DFT results

With DFT-PBEsol, we obtain for ordered Ti₃ZnAl₀.₅In₁.₅ (I4mm, #107) a density of electronic states g(E) within roughly 0.4 eV on either side of the Fermi level of 0.905 states/eV per atom, a GH of 60.31 GPa, a modulus of elasticity (Hill average) of 154.1 GPa, a maximum zone-centre vibrational frequency of the computational cell of 292.7 cm-1, a mixing enthalpy with respect to P4/mmm Ti₃ZnAl₂ and P4/mmm Ti₃ZnIn₂ of 4.974 meV/atom and a Poisson's ratio (Voigt–Reuss–Hill average) of 0.277.

With DFT (r2SCAN), we obtain for ordered SrMg₀.₅Cd₀.₅Al₄ (Immm, #71) a density of electronic states g(E) within roughly 0.4 eV on either side of the Fermi level of 0.454 states/eV per atom, a maximum zone-centre vibrational frequency of the computational cell of 316.7 cm-1 and a mixing enthalpy with respect to P6/mmm SrMgAl₄ and P6/mmm SrCdAl₄ of 0.555 meV/atom.

With rVV10, we obtain for ZrCo₂Al (I4/mmm, #139) a density of electronic states g(E) within roughly 0.4 eV on either side of the Fermi level of 0.530 states/eV per atom, a spin polarization near the Fermi level of 48.36 % and a maximum site-projected spin moment of 0.610 μ_B.

Calculations on HfSi₅C₄Ge₂ (P3m1, #156) with DFT-PBEsol yield a density of electronic states g(E) within roughly 0.4 eV on either side of the Fermi level of 0.246 states/eV per atom.

Calculations on HfNb2C2 (C2/m) with DFT (LDA) yield a density of electronic states g(E) within roughly 0.4 eV on either side of the Fermi level of 0.337 states/eV per atom.

Calculations on Hf₂Nb₇ (C2/m, #12) with hybrid DFT (HSE06) yield a density of electronic states g(E) within roughly 0.4 eV on either side of the Fermi level of 1.054 states/eV per atom.

With DFT-PBEsol, we obtain for Zr2VW (R-3m) a density of electronic states g(E) within roughly 0.4 eV on either side of the Fermi level of 1.391 states/eV per atom, a GH of 39.78 GPa, a modulus of elasticity (Hill average) of 109.2 GPa, a c11 of 197.9 GPa, a c12 of 115.8 GPa and a c13 of 115.5 GPa.

Calculations on ordered Sn₀.₂₅Ge₁.₇₅C (P3m1, #156) (+0.5% uniaxial strain parallel to [112̄0]) with PBEsol+SOC yield a density of electronic states g(E) within roughly 0.4 eV on either side of the Fermi level of 0.156 states/eV per atom.

Calculations on AuPdSn (Imm2, #44) with HISS+SOC (remark: doubtful: it relaxed to a cell whose proportions differ from the given one's by over 8%) yield a density of electronic states g(E) within roughly 0.4 eV on either side of the Fermi level of 0.309 states/eV per atom.

With DFT-PBEsol, we obtain for Ag₂HgGeTeS₃ (Cm, #8) a density of electronic states g(E) within roughly 0.4 eV on either side of the Fermi level of 0.109 states/eV per atom, a maximum zone-centre vibrational frequency of the computational cell of 359.5 cm-1 and a mixing enthalpy with respect to I4̄2m Ag₂HgGeS₄ and I4̄2m Ag₂HgGeTe₄ of 12.54 meV/atom.

With DFT-PBEsol, we obtain for VPt3 (Pm-3m) a density of electronic states g(E) within roughly 0.4 eV on either side of the Fermi level of 1.026 states/eV per atom, a spin polarization near the Fermi level of 65.11 % and a maximum site-projected spin moment of 1.434 μ_B. As measured, VPt3 (phase not stated) has an ordered moment of 1 μB (for V, 1.7 K, atomically ordered).

With DFT-PBEsol, we obtain for Co₂Ni₃Cu (P4/mmm, #123) a density of electronic states g(E) within roughly 0.4 eV on either side of the Fermi level of 1.032 states/eV per atom, a spin polarization near the Fermi level of -61.37 %, a maximum zone-centre vibrational frequency of the computational cell of 295.2 cm-1 and a maximum site-projected spin moment of 1.712 μ_B.

Calculations on Mg8Cu2AlZn (P422) (-0.5% uniaxial strain along [001]) with DFT (r2SCAN) yield a density of electronic states g(E) within roughly 0.4 eV on either side of the Fermi level of 0.342 states/eV per atom, a strain energy of 0.192 meV/atom and a longitudinal stress in uniaxial tension (+) or compression (−) of -0.496 GPa.

With HISS, we obtain for ordered Hf₀.₇₅Zr₀.₂₅GeSb (I4mm, #107) (3 GPa) a density of electronic states g(E) within roughly 0.4 eV on either side of the Fermi level of 0.254 states/eV per atom.

With DFT (r2SCAN), we obtain for Ca3La3Al2GaSi3 (C2) a density of electronic states g(E) within roughly 0.4 eV on either side of the Fermi level of 0.499 states/eV per atom, a maximum zone-centre vibrational frequency of the computational cell of 334.7 cm-1 and a mixing enthalpy with respect to Amm2 CaLaGaSi and Amm2 CaLaAlSi of 0.986 meV/atom.

With optB88-vdW, we obtain for ordered SrZn₀.₅Cd₁.₅AlSi (C2, #5) a density of electronic states g(E) within roughly 0.4 eV on either side of the Fermi level of 0.253 states/eV per atom.